First-principles data

Ca4HfPtO8 (P2/m), -4.5% biaxial strain in the (010) plane / HSE06 hybrid DFT / computed lowest direct bandgap: 2.761 eV / median optical transition energy: 10.27 eV
tetragonal Co1 Hf5 Mn4 (P4/mmm), on the lattice of Hf5Ru4Co / DFT-LDA / N(E) within ~0.2 eV of E_F: 1.068 states/eV per atom / spin polarisation in the vicinity of the Fermi level: -53.60 % / largest local spin magnetic moment μ_spin: 1.008 μ_B
orthorhombic As1 Mo1 (Cmcm) / DFT-LDA (remark: doubtful: it includes the strain energy of another functional's geometry) / E_f: -0.21 eV per atom
tetragonal Al1 Ir5 (P4/mmm) / r2SCAN meta-GGA / average volume per atom: 14.6 Å³/atom